Simulation summary

With DFT-LDA, we obtain for orthorhombic CsRbAu<sub>2</sub>Te<sub>2</sub> [Pmm2, No. 25] (1 + 1 superlattice) a CBM effective mass of 0.38 m0.